{"formula": "IrMg₃La", "sg": "P2₁/m, No. 11", "case": "(104̄) surface plane", "xc": "DFT-r2SCAN", "surface energy [J/m2]": 0.83}
{"formula": "Ni₃Gd", "sg": "R3̄m, No. 166", "case": "(0001) surface plane", "xc": "DFT-r2SCAN", "surface energy [J/m2]": 1.55}
{"formula": "MnP-type NiSi", "sg": "Pnma", "case": "(111) surface, no spin", "xc": "DFT-r2SCAN", "surface energy [J/m2]": 1.81}
{"formula": "Zr₂CuS₄", "sg": "Fd3̄m, No. 227", "case": "(111) surface plane", "xc": "r2SCAN+rVV10", "surface energy [J/m2]": 0.94}
{"formula": "Sc6Te2S", "sg": "P21/c", "case": "(100) surface", "xc": "DFT-r2SCAN", "surface energy [J/m2]": 0.87}
{"formula": "Be₂IrTi", "sg": "Fm3̄m, No. 225", "case": "(110) surface plane", "xc": "DFT-r2SCAN", "surface energy [J/m2]": 2.52}
{"formula": "Zn₈Ni₄Li", "sg": "I4/mmm, No. 139", "case": "(110) surface plane, without spin polarization", "xc": "DFT-r2SCAN", "surface energy [J/m2]": 1.51}
{"formula": "SrGa2Sb2O7", "sg": "R32", "case": "(0001) surface", "xc": "DFT-r2SCAN", "surface energy [J/m2]": 0.77}
{"formula": "SnHf₃C", "sg": "Cmcm, No. 63", "case": "(021) surface plane", "xc": "DFT-r2SCAN", "surface energy [J/m2]": 2.00}
{"formula": "V6AlGe", "sg": "P4/mmm", "case": "(111) surface", "xc": "DFT-r2SCAN", "surface energy [J/m2]": 2.39}
{"formula": "pentatungsten trisilicide", "sg": "I4/mcm, No. 140", "case": "(321) surface plane", "xc": "DFT-r2SCAN", "surface energy [J/m2]": 2.58}
{"formula": "Sr3SbBO3", "sg": "P63/mmc", "case": "(10-12) surface", "xc": "r2SCAN+rVV10", "surface energy [J/m2]": 0.99}
{"formula": "MnPdSb6", "sg": "C2/m", "case": "(11-1) surface", "xc": "DFT-r2SCAN", "surface energy [J/m2]": 0.63}
{"formula": "AlMnSm₃S₇", "sg": "P6₃, No. 173", "case": "(213̄1) surface plane", "xc": "DFT-r2SCAN", "surface energy [J/m2]": 0.76}
{"formula": "CoFeZr", "sg": "Imma, No. 74", "case": "(101) surface plane", "xc": "DFT-r2SCAN", "surface energy [J/m2]": 2.33}
{"formula": "C15b Ni₄MgCa", "case": "(110) surface plane", "xc": "DFT-r2SCAN", "surface energy [J/m2]": 1.52}
{"formula": "Ta3Al", "sg": "Pm-3n", "case": "(210) surface", "xc": "DFT-r2SCAN", "surface energy [J/m2]": 2.40}
{"formula": "Ba5Bi2O2", "sg": "Ima2", "case": "(100) surface", "xc": "DFT-r2SCAN", "surface energy [J/m2]": 0.39}
{"formula": "Pt₃Se₄", "sg": "R3̄m, No. 166", "case": "(0001) surface plane", "xc": "r2SCAN+rVV10", "surface energy [J/m2]": 0.30}
{"formula": "Mg₅Se₄S", "sg": "Cmc2₁, No. 36", "case": "(010) surface plane", "xc": "DFT-r2SCAN", "surface energy [J/m2]": 0.52}
{"formula": "In2PbTe", "sg": "I-42d", "case": "(213) surface", "xc": "r2SCAN+rVV10", "surface energy [J/m2]": 0.44}
{"formula": "La₄O₄S₃", "sg": "Amm2, No. 38", "case": "(102) surface plane", "xc": "r2SCAN+rVV10", "remark": "may be polar", "surface energy [J/m2]": 1.03}
{"formula": "spinel Rh₂MgO₄", "case": "(331) surface plane", "xc": "DFT-r2SCAN", "surface energy [J/m2]": 2.05}
{"formula": "BeCdGe2As4", "sg": "I-4", "case": "(103) surface", "xc": "r2SCAN+rVV10", "remark": "may be polar", "surface energy [J/m2]": 0.85}
{"formula": "PbNd2Si2Se8", "sg": "Cc", "case": "(100) surface", "xc": "r2SCAN+rVV10", "surface energy [J/m2]": 0.38}
{"formula": "Y4As3", "sg": "R-3m", "case": "(0001) surface", "xc": "r2SCAN+rVV10", "surface energy [J/m2]": 1.07}
{"formula": "AgCuZnSnTe4", "sg": "I-4", "case": "(213) surface", "xc": "r2SCAN+rVV10", "surface energy [J/m2]": 0.51}
{"formula": "Hf₂GeC", "sg": "P6₃/mmc, No. 194", "case": "(202̄1) surface plane", "xc": "DFT-r2SCAN", "surface energy [J/m2]": 1.98}
{"formula": "PtAu", "sg": "P4/mmm", "case": "(201) surface", "xc": "DFT-r2SCAN", "surface energy [J/m2]": 1.32}
{"formula": "GaSrGeH", "sg": "P3m1, No. 156", "case": "(0001) surface plane", "xc": "r2SCAN+rVV10", "remark": "may be polar", "surface energy [J/m2]": 0.83}
{"formula": "skutterudite Ge₃Ir₂S₃", "case": "(314̄2) surface plane", "xc": "DFT-r2SCAN", "surface energy [J/m2]": 1.31}
{"formula": "K3NaCr2O8", "sg": "C2/c", "case": "(11-2) surface, no spin", "xc": "DFT-r2SCAN", "surface energy [J/m2]": 0.38}